DFT results

DD-RSH-CAM predicts that a substitutional Sc impurity at the Mg site (Sc_Mg) in ordered Mg0.25Zn0.75Se [P-43m] (alloy with an ordered atomic arrangement) has a nearest-neighbour Sc–Se distance, charge state +1 of 2.56 Å, a magnitude of the Sc displacement from its lattice site for defect charge +1 of 0.01 Å, a nearest-neighbour Sc–Se distance, charge state 0 of 2.62 Å and a magnitude of the Sc displacement from its lattice site for defect charge 0 of 0.01 Å.
DD-RSH-CAM gives a substitutional Sc impurity at the Ge site (Sc_Ge) in cristobalite-like germanium diselenide [I-42d] a nearest-neighbour Sc–Se distance, charge state +1 of 2.54 Å, a magnitude of the Sc displacement from its lattice site for defect charge +1 of 1.78 Å, a nearest-neighbour Sc–Se distance, charge state -1 of 2.55 Å and a magnitude of the Sc displacement from its lattice site for defect charge -1 of 0.01 Å.